harmonic transition-state theory on optB88-vdW//rev-vdW-DF2 run on reaction HI* → H* + I* on Ru(0001) precovered with 2.5 acac per nm², 1.59 nm² cell, acac: acetylacetonate (remark: the same calculation in rev-vdW-DF2 missed its lab check on clean surfaces' barriers; the layer rearranges into a higher form than its reference, and a lower one may exist; a lower path, on which other bonds change too, may exist; the saddle is mainly another motion than the bond's breaking) finished: log10(k_rev/s⁻¹) at 300 °C, per site at unit coverages = -11.9
harmonic transition-state theory on optB88-vdW//rev-vdW-DF2 run on elementary step MoBr2* → MoBr* + Br* on Si-terminated MoSi2(10-11) (hexagonal phase) (remark: the same calculation in rev-vdW-DF2 missed its lab check on barriers; the surface itself rearranges) finished: log10(k_rev/s⁻¹) at 300 °C, per site at unit coverages = 7.1
harmonic transition-state theory on rev-vdW-DF2 run on decomposition of surface-bound SiCl4 to surface-bound SiCl3 and chlorine adatom on Mo(111) (remark: this method missed its lab check on barriers; it probably has a faster way to split; no saddle, as the path falls straight to the products; a reactant or product has no intact minimum; further bonds break past the saddle) finished: log10(k_rev/s⁻¹) at 300 °C, per site at unit coverages = -12.0